First-principles data

## Pd$_{3}$B [No. 62], r2SCAN-optimized geometry with lattice parameters c < a < b
r²SCAN with spin–orbit coupling results
mean Fermi velocity v$_{F}$: 5.32 ×10⁵ m/s